When a substitutional technetium impurity at the hafnium site in monoclinic HfO2 (P21/c, No. 14) (overall spin moment 3 μB when the defect charge is 0, 2 μB when it is -1) is calculated with DFT-HSE06 (remark: from an extrapolated curve; such barriers missed their lab check, and real ones can be far lower), the classical barrier for electron capture at charge state 0 (configuration-coordinate diagram) is 0.30 eV.
When gold at an interstitial site in β-Si3N4 (P63/m, No. 176) (overall spin moment 0 μB when the defect charge is +1, 1 μB when it is 0) is calculated with DD-r2SCAN (remark: from an extrapolated curve; such barriers missed their lab check, and real ones can be far lower), the classical barrier for electron capture at charge state +1 (configuration-coordinate diagram) is 1.16 eV.
We ran DFT-r2SCAN on Pd on Si's site in 4H-SiC (P63mc) (on the hexagonal site of Si, net spin 3 μB at charge -1 and 2 μB at charge -2) (remark: from an extrapolated curve; such barriers missed their lab check, and real ones can be far lower) and found that its classical barrier for electron capture at charge state -1 (configuration-coordinate diagram) is 0.02 eV.
We ran DFT-r2SCAN on gallium on the nitrogen site in wurtzite GaN (P63mc, No. 186) (overall spin moment 1 μB when the defect charge is -1, 0 μB when it is -2) (remark: the carrier changes its orbital on the way; one charge would lose its carrier to a band; from an extrapolated curve; such barriers missed their lab check, and real ones can be far lower) and found that its classical barrier for hole capture at charge state -2 (configuration-coordinate diagram) is 2.31 eV.
When the hydrogen-hafnium pair (H_i–Hf_Si) in alpha-quartz SiO2 (P3221, No. 154) (overall spin moment 0 μB when the defect charge is +1, 1 μB when it is 0) is calculated with DD-r2SCAN (remark: one charge is never the lowest (negative U); from an extrapolated curve; such barriers missed their lab check, and real ones can be far lower), the classical barrier for electron capture at charge state +1 (configuration-coordinate diagram) is 0.46 eV.
We ran HISS on the vacancy-vacancy pair (Vac_Si–Vac_Si) in Si-I (overall spin moment 1 μB when the defect charge is +1, 0 μB when it is 0) (remark: may be a broken-symmetry spin state; such barriers missed their lab check, and real ones can be far lower) and found that its classical barrier for hole capture at charge state 0 (configuration-coordinate diagram) is 1.00 eV and its activation barrier for capture of a hole at charge 0, Marcus model is 0.03 eV.